- SbPO4 (space group P21/m): vdW-DF3-opt2 calculated density 4.43 g/cm³, energy relative to competing phases -71 meV atom⁻¹ [experiment: density = 4.45 g/cm³ (X-ray density)]
- Mg2PI (space group R-3m): r2SCAN theoretical direct gap Eg^dir 2.05 eV
- Pt2LaBaSb2 (space group P-3m1): r2SCAN formation energy per atom -1.24 eV per atom
- antiperovskite K3OI: r2SCAN, of the electrons alone, at long wavelengths Δn 0.000, optical index n 1.724
- RhAlO3 (space group P63/mmc): r2SCAN ε_elec from r2SCAN 5.81
- Na3BO3 (space group Imm2): PBEsol magnetic moment per atom 0.00 μB/atom
- Zr2Ga3 (space group Fdd2): r2SCAN with the coupling to phonons r2SCAN Sommerfeld coefficient 7.06 mJ/(mol K²)
- CdNa2O2 (space group Pbcn): r2SCAN atomic volume 14.6 Å^3/atom